At the DD-RSH-CAM level, vanadium at the Sc position in ordered Sc0.125Al0.875N (Cm) (an ordered alloy) (remark: this method missed its lab check on levels) shows an emission width at 300 K (electron capture at charge +1) of 0.72 eV.

According to DD-RSH-CAM, Re at the In position in ordered In0.125Al0.875N (Cm) (an ordered alloy) has an emission width at 300 K (hole capture at charge +1) of 0.60 eV.

According to HSE06, N at the O position in zircon-type O4SiZr (remark: not checked against measurements) has an emission width at 300 K (electron capture at charge 0) of 0.78 eV.

According to DD-RSH-CAM, Li on B's site in Al7BN8 (Cm) (an ordered alloy) has an emission width at 300 K (electron capture at charge -1) of 0.65 eV.

At the HSE06 level, a Co interstitial defect in ordered Hf0.5Zr0.5O2 (P-1) (an ordered alloy) (remark: a lower state may be missing; this method missed its lab check on levels) shows an emission width at 300 K (hole capture at charge +1) of 0.75 eV.

According to DD-RSH-CAM, Br at the O position in tetragonal O3PbTi (P4mm) (on the 1b site with 1 Ti neighbours at a mean 1.76 Å) (remark: this method missed its lab check on levels) has an emission width at 300 K (hole capture at charge 0) of 0.70 eV.

At the HSE06 level, Ba at the Al position in ordered Ga0.875Al0.125As (F-43m) (an ordered alloy) (remark: not checked against measurements) shows an emission width at 300 K (electron capture at charge 0) of 0.33 eV.

At the DD-RSH-CAM level, Ti at the Mg position in ordered Mg0.75Cd0.25Te (P-43m) (an ordered alloy) (remark: this method missed its lab check on levels) shows an emission width at 300 K (electron capture at charge +1) of 0.32 eV.

According to HSE06, Ta at the Al position in rhombohedral AlLaO3 has an emission width at 300 K (hole capture at charge +1) of 0.72 eV.

According to HSE06, B on O's site in B-Nb2O5 (C2/c) (on the 8f site with 2 Nb neighbours at a mean 1.94 Å) (remark: a lower state may be missing; an unsure finite-size correction) has an emission width at 300 K (hole capture at charge +4) of 0.72 eV.

At the DD-RSH-CAM level, Mn at the Nb position in trigonal LiNbO3 (remark: this method missed its lab check on levels) shows an emission width at 300 K (electron capture at charge -1) of 0.94 eV.

At the HSE06 level, Ru on Ga's site in luzonite Ga3AlAs4 (P-43m) (an ordered alloy) shows an emission width at 300 K (electron capture at charge +1) of 0.24 eV.

At the DD-RSH-CAM level, a Ti interstitial defect in cubic La2O3 (remark: a lower state may be missing; this method missed its lab check on levels) shows an emission width at 300 K (hole capture at charge +3) of 0.80 eV.

At the DD-RSH-CAM level, Rh on Be's site in wurtzite BeO (P63mc) shows an emission width at 300 K (hole capture at charge -1) of 0.82 eV.

At the DD-RSH-CAM level, I at the As position in c-AsB shows an emission width at 300 K (hole capture at charge +1) of 0.30 eV.

At the DD-RSH-CAM level, a Ta interstitial defect in ordered ZnSe0.25S0.75 (P-43m) (an ordered alloy) (remark: a lower state may be missing; this method missed its lab check on levels) shows an emission width at 300 K (electron capture at charge +3) of 0.29 eV.